{"compound": "zinc-blende InP", "space_group": "F-43m", "system": "vanadium (V, which isn't a vacancy) on In's site", "method": "r²SCAN+rVV10", "Bader charge of the V atom (defect charge +1) [e]": 1.37, "Bader charge of the V atom (defect charge 0) [e]": 1.32}